Computed values

- monoclinic Pb2CN2Cl2 in C2/m: r2SCAN mean distance from Cl to its 14 nearest neighbours 3.445 Å